compound, symmetry, method, result
Ca2VIr3, P6_3/mmc, DFT-r2SCAN, unscreened Drude plasma frequency ħω_p 3.72 eV; lowest principal unscreened plasma frequency 3.32 eV; lowest plasmon energy ħω_pl 12.10 eV; plasmonic quality factor −ε1/ε2 at 633 nm 0.23; solar absorptance at zero transmittance 39 %; daylight transmission at 10 nm thickness 20 %
Au2MnAl, P4/mmm, DFT-r2SCAN, unscreened Drude plasma frequency ħω_p 5.91 eV; lowest principal unscreened plasma frequency 5.83 eV; lowest plasmon energy ħω_pl 12.23 eV; plasmonic quality factor −ε1/ε2 at 633 nm 0.29; solar absorptance at zero transmittance 35 %; daylight transmission at 10 nm thickness 19 %
La2Pd3AuP4, P-4m2, DFT-r2SCAN, unscreened Drude plasma frequency ħω_p 3.46 eV; lowest principal unscreened plasma frequency 2.54 eV; lowest plasmon energy ħω_pl 15.84 eV; solar absorptance at zero transmittance 48 %; daylight transmission at 10 nm thickness 30 %; spectral width of the hyperbolic regime 0.00 eV
IrCuSn4, I4/mcm, DFT-r2SCAN, unscreened Drude plasma frequency ħω_p 2.48 eV; lowest principal unscreened plasma frequency 2.05 eV; lowest plasmon energy ħω_pl 14.24 eV; solar absorptance at zero transmittance 40 %; daylight transmission at 10 nm thickness 13 %; spectral width of the hyperbolic regime 0.00 eV
Ca2Pd4Ga3, Cmce, DFT-r2SCAN, unscreened Drude plasma frequency ħω_p 3.64 eV; lowest principal unscreened plasma frequency 3.27 eV; lowest plasmon energy ħω_pl 12.23 eV; plasmonic quality factor −ε1/ε2 at 633 nm 0.65; solar absorptance at zero transmittance 34 %; daylight transmission at 10 nm thickness 35 %
Ba8RhPd2Pt, Cmmm, DFT-r2SCAN, unscreened Drude plasma frequency ħω_p 1.80 eV; lowest principal unscreened plasma frequency 1.70 eV; lowest plasmon energy ħω_pl 5.78 eV; plasmonic quality factor −ε1/ε2 at 633 nm 0.37; solar absorptance at zero transmittance 53 %; daylight transmission at 10 nm thickness 50 %
La2Au4InSn3, P-4m2, DFT-r2SCAN, unscreened Drude plasma frequency ħω_p 4.57 eV; lowest principal unscreened plasma frequency 3.73 eV; lowest plasmon energy ħω_pl 11.69 eV; plasmonic quality factor −ε1/ε2 at 633 nm 0.08; solar absorptance at zero transmittance 42 %; daylight transmission at 10 nm thickness 24 %
HfTi3Rh2, P4mm, DFT-r2SCAN, unscreened Drude plasma frequency ħω_p 3.77 eV; lowest principal unscreened plasma frequency 3.11 eV; lowest plasmon energy ħω_pl 9.76 eV; solar absorptance at zero transmittance 40 %; daylight transmission at 10 nm thickness 15 %; spectral width of the hyperbolic regime 0.00 eV
HfZrIn2, Cmmm, DFT-r2SCAN, unscreened Drude plasma frequency ħω_p 5.04 eV; lowest principal unscreened plasma frequency 4.12 eV; lowest plasmon energy ħω_pl 14.18 eV; solar absorptance at zero transmittance 47 %; daylight transmission at 10 nm thickness 28 %; spectral width of the hyperbolic regime 0.00 eV
Ba3MgGa, Cmcm, r2SCAN+rVV10, unscreened Drude plasma frequency ħω_p 2.50 eV; lowest principal unscreened plasma frequency 1.19 eV; lowest plasmon energy ħω_pl 7.03 eV; plasmonic quality factor −ε1/ε2 at 633 nm 0.38; solar absorptance at zero transmittance 41 %; daylight transmission at 10 nm thickness 33 %
TbSnGe, Cmcm, DFT-r2SCAN, unscreened Drude plasma frequency ħω_p 5.23 eV; lowest principal unscreened plasma frequency 3.23 eV; lowest plasmon energy ħω_pl 14.82 eV; plasmonic quality factor −ε1/ε2 at 633 nm 0.10; solar absorptance at zero transmittance 41 %; daylight transmission at 10 nm thickness 28 %
BiAs3, R-3m, r2SCAN+rVV10, unscreened Drude plasma frequency ħω_p 2.11 eV; lowest plasmon energy ħω_pl 17.39 eV; solar absorptance at zero transmittance 47 %; daylight transmission at 10 nm thickness 21 %; spectral width of the hyperbolic regime 0.00 eV; absorptive part ε2 of the interband dielectric function averaged from 800 to 2500 nm 31
La3Mg2Au3Sn, Amm2, DFT-r2SCAN, unscreened Drude plasma frequency ħω_p 2.61 eV; lowest principal unscreened plasma frequency 1.90 eV; lowest plasmon energy ħω_pl 11.72 eV; plasmonic quality factor −ε1/ε2 at 633 nm 0.16; solar absorptance at zero transmittance 42 %; daylight transmission at 10 nm thickness 23 %
HfTaC2, R-3m, DFT-r2SCAN, unscreened Drude plasma frequency ħω_p 6.44 eV; lowest principal unscreened plasma frequency 6.35 eV; lowest plasmon energy ħω_pl 22.50 eV; plasmonic quality factor −ε1/ε2 at 633 nm 0.04; solar absorptance at zero transmittance 44 %; daylight transmission at 10 nm thickness 59 %
Pd7Cu4Ga, P-3m1, DFT-r2SCAN, unscreened Drude plasma frequency ħω_p 4.68 eV; lowest principal unscreened plasma frequency 4.40 eV; plasmonic quality factor −ε1/ε2 at 633 nm 0.59; solar absorptance at zero transmittance 34 %; daylight transmission at 10 nm thickness 29 %; spectral width of the hyperbolic regime 0.00 eV
BaZnSn, P-6m2, DFT-r2SCAN, unscreened Drude plasma frequency ħω_p 1.57 eV; lowest principal unscreened plasma frequency 0.87 eV; lowest plasmon energy ħω_pl 10.02 eV; plasmonic quality factor −ε1/ε2 at 633 nm 0.08; solar absorptance at zero transmittance 55 %; daylight transmission at 10 nm thickness 44 %
Sc5Co2Au, I4/mcm, DFT-r2SCAN, unscreened Drude plasma frequency ħω_p 1.76 eV; lowest principal unscreened plasma frequency 1.56 eV; lowest plasmon energy ħω_pl 12.67 eV; plasmonic quality factor −ε1/ε2 at 633 nm 0.16; solar absorptance at zero transmittance 40 %; daylight transmission at 10 nm thickness 25 %
Y2ScIn9, P4/mmm, DFT-r2SCAN, unscreened Drude plasma frequency ħω_p 5.86 eV; lowest plasmon energy ħω_pl 12.18 eV; plasmonic quality factor −ε1/ε2 at 633 nm 0.60; solar absorptance at zero transmittance 30 %; daylight transmission at 10 nm thickness 17 %; spectral width of the hyperbolic regime 0.00 eV
MgTaRuRh, F-43m, DFT-r2SCAN, unscreened Drude plasma frequency ħω_p 1.73 eV; lowest plasmon energy ħω_pl 16.95 eV; solar absorptance at zero transmittance 45 %; daylight transmission at 10 nm thickness 24 %; absorptive part ε2 of the interband dielectric function averaged from 800 to 2500 nm 40
Y2Co3Ge, P6_3/mmc, DFT-r2SCAN, unscreened Drude plasma frequency ħω_p 2.43 eV; lowest principal unscreened plasma frequency 2.08 eV; lowest plasmon energy ħω_pl 15.49 eV; plasmonic quality factor −ε1/ε2 at 633 nm 0.03; solar absorptance at zero transmittance 43 %; daylight transmission at 10 nm thickness 22 %
AlHf4N2S, P-6m2, DFT-r2SCAN, unscreened Drude plasma frequency ħω_p 4.18 eV; lowest principal unscreened plasma frequency 2.78 eV; lowest plasmon energy ħω_pl 19.25 eV; solar absorptance at zero transmittance 42 %; daylight transmission at 10 nm thickness 24 %; spectral width of the hyperbolic regime 0.00 eV
Sr2Cu4AlSi, P-3m1, DFT-r2SCAN, unscreened Drude plasma frequency ħω_p 4.84 eV; lowest principal unscreened plasma frequency 2.29 eV; lowest plasmon energy ħω_pl 11.77 eV; plasmonic quality factor −ε1/ε2 at 633 nm 0.75; solar absorptance at zero transmittance 39 %; daylight transmission at 10 nm thickness 45 %
La3Ir2Ge3, Cmcm, DFT-r2SCAN, unscreened Drude plasma frequency ħω_p 2.48 eV; lowest principal unscreened plasma frequency 1.74 eV; lowest plasmon energy ħω_pl 14.49 eV; solar absorptance at zero transmittance 48 %; daylight transmission at 10 nm thickness 28 %; spectral width of the hyperbolic regime 0.00 eV
ZrIrPdCu, Pmmm, DFT-r2SCAN, unscreened Drude plasma frequency ħω_p 2.84 eV; lowest principal unscreened plasma frequency 2.78 eV; lowest plasmon energy ħω_pl 13.67 eV; solar absorptance at zero transmittance 41 %; daylight transmission at 10 nm thickness 8 %; spectral width of the hyperbolic regime 0.00 eV